Simulation summary

Within DFT (r2SCAN), Ba$_{4}$MgAgSn$_{4}$ (Cm) is found to have a volume per atom of 34.9 Å³/atom.
Within MACE-MPA-0 (machine-learned potential), a neutral germanium vacancy (site 3 of 5) in Sn$_{3}$Ge$_{5}$Si$_{4}$ (Cm) (36-atom supercell, referenced to the pure elements) is found to have an energy of formation of 1.39 eV.
Substitutional lutetium on the calcium site in CaHfSiO$_{5}$ (C2/c) (x_Lu = 25%) was studied in DFT (r2SCAN), where its a equals 6.745 angstrom, its b lattice parameter equals 8.854 angstrom, its cell parameter along the c axis equals 7.377 angstrom, its ⟨d⟩ from the doped site to its 5 NNs equals 2.320 angstrom and its lattice volume change on a per-atom basis equals -0.349 %.
Substitutional potassium on the calcium site (site 1 of 2) in Ca$_{2}$RuAgO$_{6}$ (R3) (on 1 of 14 sublattice sites) was studied in MS-B86bl, where its total spin magnetic moment of the cell equals 6 μ_B and its largest atomic spin magnetic moment equals 1.353 μ_B.
Within DFT (PBEsol), Hf$_{3}$Rh$_{4}$In (R$\bar{3}$m) is found to have a D(E) averaged from about 0.4 eV below to about 0.4 eV above E$_{F}$ of 0.709 states/eV per atom.
A neutral Te vacancy (site 3 of 5) in a sheet of Bi2Sb2STe5 (20-atom cell, from the pure elements) was studied in DFT (r2SCAN), where its energy of formation equals 1.33 eV.
CoNi$_{2}$Se$_{4}$ (C2/m) was studied in r²SCAN+SOC, where its D(E) averaged from about 0.2 eV below to about 0.2 eV above E$_{F}$ equals 0.578 states/eV per atom.
La5TlSe2S2 (Cm) was studied in SOGGA, where its ΔH$_{f}$ equals -1.72 eV atom⁻¹.
Within DFT (PBEsol), substitutional zirconium on the indium site (site 2 of 6) in In$_{2}$NP (P3m1) (on 1 of 18 sublattice sites) (remark: doubtful) is found to have a ΔE$_{sub}$ of -1.67 eV.
The (0001) surface of NpI3 (P63/m) (9.1 Å film) was studied in LDA+U (remark: not the ground state), where its largest atomic spin magnetic moment equals 4.049 μ_B.
Within DFT (PBEsol), a neutral Li interstitial in SrMg2N2 (P4mm) (30-atom cell) is found to have a calculated widest gap in the density of states around E$_{F}$ of 0.968 eV and a calculated HOMO-LUMO energy gap ΔE$_{HL}$ of 0.000 eV.
Within DFT (PBEsol), Mg$_{6}$SeS$_{2}$Te$_{3}$ (P31m) is found to have a Hill-averaged shear modulus G$_{H}$ of 13.40 GPa, an E$_{VRH}$ of 36.39 GPa, a highest zone-center phonon frequency of the computed cell of 337.1 cm^-1, a mixing energy relative to Mg$_{2}$SeTe and Mg$_{2}$STe in the P3m1 structure of -1.278 meV atom⁻¹, a Poisson's ratio ν$_{H}$ in the Hill approximation of 0.358 and a polycrystalline longitudinal sound velocity of 4.289 km s⁻¹.